{"compound": "SiMe3Cl adsorbed on hydroxylated wurtzite ZnO(0001), with 5.6 bridging OH per nm²", "system": "coverage 0.92 per nm², reacted: split into SiC3H9 (on O) and Cl (on Zn), 1 Si-Cl bond opened", "method": "ωB97M-V//r2SCAN+rVV10", "remark": "not checked against measurements; the slab has an unscreened polarization field; other products may be lower", "energy of reactive adsorption from the gas phase, negative for exothermic adsorption [eV]": -2.81}
{"compound": "HBr on the bare CoSi2(111) surface, terminated by a complete Si-Co-Si trilayer", "system": "coverage 0.91 per nm², reacted: split into Br (on Co and Si) and H (on Co), 1 Br-H bond opened", "method": "r2SCAN+rVV10", "remark": "not checked against measurements; other products may be lower", "energy of reactive adsorption from the gas phase, negative for exothermic adsorption [eV]": -2.00}
{"compound": "O3 adsorbed on Ge(100)-(2×1), with one OH and one H on each dimer, and every OH on the same side of the row", "system": "coverage 0.78 per nm², reacted: split into O (on Ge) and O2 (on Ge), 1 O-O bond opened", "method": "RPBE-D3//r2SCAN+rVV10", "remark": "not checked against measurements; other products may be lower", "energy of reactive adsorption from the gas phase, negative for exothermic adsorption [eV]": -4.75}
{"compound": "AlMe2(OiPr) adsorbed on bare W(110)", "system": "coverage 0.88 per nm², reacted: split into AlC4H10O (on W) and CH3 (on W), 1 Al-C bond opened", "method": "rev-vdW-DF2", "remark": "the same calculation in r2SCAN+rVV10 missed its lab check; counts from the monomer, though the vapour can be largely dimers; other products may be lower", "energy of reactive adsorption from the gas phase, negative for exothermic adsorption [eV]": -2.94}
{"compound": "EtSH adsorbed on bare β-Ga2O3(010)", "system": "coverage 0.73 per nm², reacted: split into C2H5S (on Ga) and H (on O), 1 S-H bond opened", "method": "rev-vdW-DF2//r2SCAN+rVV10", "remark": "not checked against measurements; the surface is metastable, as it has a lower form; other products may be lower", "energy of reactive adsorption from the gas phase, negative for exothermic adsorption [eV]": -2.67}
{"compound": "adsorbed B2H6 on a bare monoclinic HfO2 (-111) surface", "system": "coverage 0.76 per nm², reacted: 1 of its B on 1 O, 3 of its H on 1 Hf, 1 of its B on 1 Hf, rearranged, and in the adsorbate 1 B-H bond opened", "method": "r2SCAN+rVV10", "remark": "not checked against measurements; other products may be lower", "energy of reactive adsorption from the gas phase, negative for exothermic adsorption [eV]": -1.85}
{"compound": "SiH2 adsorption complex on clean Ru(0001)", "system": "coverage 0.99 per nm², reacted: split into SiH (on Ru) and H (on Ru), 1 Si-H bond opened", "method": "RPBE", "remark": "the same calculation in r2SCAN+rVV10 missed its lab check; other products may be lower", "energy of reactive adsorption from the gas phase, negative for exothermic adsorption [eV]": -4.25}
{"compound": "ClF3 on the Si(100)-(2×1):H surface, one H on every dimer atom", "system": "coverage 0.85 per nm², reacted: split into Cl (on Si) and 3 × F (on Si), 3 Cl-F bonds opened", "method": "RPBE-D3//r2SCAN+rVV10", "remark": "not checked against measurements; other products may be lower", "energy of reactive adsorption from the gas phase, negative for exothermic adsorption [eV]": -10.01}
{"compound": "SiCl4 on the bare ZrN(100) surface", "system": "coverage 0.73 per nm², reacted: split into SiCl3 (on Zr) and Cl (on Zr), 1 Si-Cl bond opened", "method": "r2SCAN+rVV10", "remark": "this method missed its lab check; other products may be lower", "energy of reactive adsorption from the gas phase, negative for exothermic adsorption [eV]": -4.09}
{"compound": "SiMeCl3 adsorbed on hydroxylated monoclinic ZrO2(-111), with 4.5 bridging OH per nm²", "system": "coverage 0.75 per nm², reacted: split into SiCH3Cl2 (on O and Zr) and Cl (on Zr), 1 Si-Cl bond opened", "method": "RPBE-D3//r2SCAN+rVV10", "remark": "not checked against measurements; other products may be lower", "energy of reactive adsorption from the gas phase, negative for exothermic adsorption [eV]": -1.96}
{"compound": "tBuNH2 adsorbed on hydroxylated anatase TiO2(001), with 4.7 terminal OH per nm²", "system": "coverage 0.78 per nm², reacted: C4H12N (with H from the surface, unbound)", "method": "r2SCAN+rVV10", "remark": "not checked against measurements; the real surface's reconstruction is left out; other products may be lower", "energy of reactive adsorption from the gas phase, negative for exothermic adsorption [eV]": -1.41}
{"compound": "GeH4 on the clean Ti-terminated TiN(111) surface", "system": "coverage 1.08 per nm², reacted: split into GeH (on Ti) and 3 × H (on Ti), 3 Ge-H bonds opened", "method": "vdW-DF2", "remark": "the same calculation in r2SCAN+rVV10 missed its lab check", "energy of reactive adsorption from the gas phase, negative for exothermic adsorption [eV]": -5.75}
{"compound": "SiH2 adsorbed on hydroxylated α-cristobalite SiO2(101) with 4.9 single Si–OH groups per nm²", "system": "coverage 0.61 per nm², reacted: SiOH3 (with OH from the surface, on Si)", "method": "ωB97M-V//r2SCAN+rVV10", "remark": "the same calculation in r2SCAN+rVV10 missed its lab check; other products may be lower", "energy of reactive adsorption from the gas phase, negative for exothermic adsorption [eV]": -2.25}
{"compound": "NH2 adsorbed on Si0.5Ge0.5(100), with OH on each dimer's Si and H on its Ge, on alternate sides of the row", "system": "coverage 0.82 per nm², reacted: NH3 (with H from the surface, unbound)", "method": "RPBE-D3//r2SCAN+rVV10", "remark": "not checked against measurements; one random arrangement of the alloy; other products may be lower", "energy of reactive adsorption from the gas phase, negative for exothermic adsorption [eV]": -2.40}
{"compound": "OH adsorbed on hydroxylated rutile SnO2(110), with 4.7 terminal OH and 4.7 bridging OH per nm²", "system": "coverage 0.78 per nm², reacted: OH2 (with H from the surface, unbound)", "method": "HSE06-D3//r2SCAN+rVV10", "remark": "not checked against measurements; depends on the slab's thickness; other products may be lower", "energy of reactive adsorption from the gas phase, negative for exothermic adsorption [eV]": -0.37}
{"compound": "HCl adsorption complex on clean Ni(111)", "system": "coverage 1.20 per nm², reacted: split into Cl (on Ni) and H (on Ni), 1 Cl-H bond opened", "method": "r2SCAN+rVV10", "remark": "this method missed its lab check; other products may be lower", "energy of reactive adsorption from the gas phase, negative for exothermic adsorption [eV]": -2.19}